DFT results

(112̄0) Ti₂Pt₂GeSi surface (R3m, #160), 4.2 Å thick layer by r2SCANh (remark: doubtful: the step to a band edge, which was taken from another method's bands, may not hold here) → electron affinity 3.8 eV
Li2ZrF6 (P-31m), neutral Li vacancy, 27-atom cell, from the pure elements by TPSS (remark: doubtful: it includes the strain energy of another functional's geometry) → formation enthalpy 7.5 eV
(100) TaNb₃V₂C₆ surface (C2/m, #12), 4.6 Å thick layer by vdW-DF-C09 → D(E) averaged from about 0.2 eV below to about 0.2 eV above E_F 0.668 states/eV per atom
(110) RuCuAl₂ surface (P4/mmm, #123), 4.3 Å thick layer by DFT (LDA) → mean nearest-neighbour distance 2.529 Å, film thickness (nucleus to nucleus) 2.238 Å, shortest interatomic distance 2.513 Å
SnPb₃ (Cm, #8) by DFT-PBE → a-axis lattice constant 8.524 Å, lattice constant b 4.908 Å, cell parameter along the c axis 8.553 Å, theoretical density 7.283 g/cm³, mean nearest-neighbour distance 2.992 Å, avg. distance from Pb to its 4 NNs 3.024 Å
Mo₂Te₃S (Cm, #8), two-dimensional structure, 2 monolayers by HSE06@PBE (remark: doubtful) → electron affinity 4.2 eV
Li₆VCl₈ Suzuki phase by DFT-PBEsol (remark: doubtful: it includes the strain energy of another functional's geometry) → formation energy from the elements -1.7 eV atom⁻¹
(112̄0) MgHg₂S₂Se surface (P3m1, #156), 4.3 Å thick layer by HSE06@PBE → electron affinity 3.5 eV
Fe₃NiB₂ (Fmm2, #42) by DFT-PBE (remark: doubtful: it includes the strain energy of another functional's geometry) → formation energy from the elements -0.3 eV atom⁻¹
GeSi₂O₆ (C2, #5), point defect Al_Si, 25% Al doping by DFT (LDA) → total spin moment per cell 1 Bohr magnetons, maximum site-projected spin moment 0.278 Bohr magnetons
(100) Au₂InSb surface (P2₁/m, #11), 11.2 Å thick layer by DFT-PBE → work function 4.5 eV
ZnGeN2 (P21/c) by HSE06@PBE → calculated energy gap 2.9 eV; vs experimental value: ZnGeN2 (Pna21): band gap 3.2 eV
(100) In₂S₂Se surface (C2, #5), 14.8 Å thick layer by DFT-PBE → electron affinity 5.4 eV
Zn₂Al₃CrS₈ (R3̄m, #166) by DFT-PBE → harmonic average of the effective mass of holes over crystal directions 1.342 m₀, modulus of rigidity (Hill average) 45.31 GPa, Hill-averaged Young's modulus 115.6 GPa, highest Gamma-point phonon wavenumber of the calculated cell 423.6 1/cm, maximum site-projected spin moment 2.641 Bohr magnetons, alloy formation enthalpy from the I41/amd parent compounds ZnCr₂S₄ and ZnAl₂S₄ -2.914 meV per atom
(0001) 2H-metallic silver surface, 11.7 Å thick layer by EAM (force field) → specific surface energy 0.9 J m⁻²; vs experimental value: Ag (Fm-3m): mean surface energy 1.14 J/m² (crystal-vapour)
TiCoGe (P6̄2m, #189) by DFT-PBEsol → D(E) averaged from about 0.4 eV below to about 0.4 eV above E_F 0.774 states/eV per atom, electron spin polarization in an energy window around E_F 2.85 %, maximum site-projected spin moment 0.129 Bohr magnetons
Ni₂Al₅ (C2/m, #12) by r2SCAN+rVV10 → calculated energy gap 0.0 eV
BiSb (bismuth antimonide) (P2₁/m, #11), (010) surface plane, 4.5 Å thick layer by DFT-PBE → work function 4.2 eV
Cd3F2Br4 (I4/mmm), (100) surface, 15.8 Å film by DFT-PBEsol → specific surface energy 0.1 J m⁻²
(110) cubic zirconium(III) nitride surface, 11.4 Å thick layer by DFT-PBE → specific surface energy 2.6 J m⁻²
(100) SnSiO₄ surface (P4̄2₁m, #113), 8.9 Å thick layer by r2SCAN+rVV10 → calculated energy gap 2.5 eV
(010) PtNiGeSi surface (Pmc2₁, #26), 5.9 Å thick layer by MACE-MPA-0 (machine-learned potential) → specific surface energy 1.5 J m⁻²
ZrSnS₄ (C2/m, #12), two-dimensional structure, 1-layer-thick film by DFT (LDA) → electron affinity 6.6 eV
Sn₃Si (P1, #1) by MACE-MPA-0 (machine-learned potential) (remark: doubtful) → enthalpy of mixing ΔH_mix with respect to pure R3̄ silicon and R3̄ tin 99.14 meV per atom
Sc2InAl3N6 (P3m1) by DFT (LDA) (remark: doubtful: it includes the strain energy of another functional's geometry) → alloy formation enthalpy from the P3m1 parent compounds InAlN₂ and ScAlN₂ 16.05 meV per atom
In4Al2Ga2S3Se5 (Pm) by PBE+D3(BJ) → volume per atom 26 Å^3/atom
GeSn2N4 (P21/m), (010) surface, 6.6 Å film by vdW-DF-cx → VBM depth below vacuum 5.7 eV
Y3GaAlN5 (Cm), neutral Y vacancy (site 1 of 3), 30-atom cell by DFT-PBEsol → mean radial shift ⟨Δr⟩ of the defect's first neighbours (negative if inward) 0.146 Å, maximum atomic displacement in the host lattice 0.211 Å
Ru₂ZnSi (P4/mmm, #123) by PET-OMAD-S (machine-learned potential) → bulk modulus K 212 GPa
HfTi₃N₄ (C2/m, #12) by DFT-PBEsol → shortest interatomic distance 2.067 Å
Ba₃HfSn₂O₉ (P4/mmm, #123), point defect Hᵢ⁰, pure-element reservoirs, 30-atom supercell by DFT-r2SCAN → formation enthalpy 2.1 eV
TaNb2Si6 (C222) by DFT (LDA) (remark: doubtful: it includes the strain energy of another functional's geometry) → formation energy from the elements -0.6 eV atom⁻¹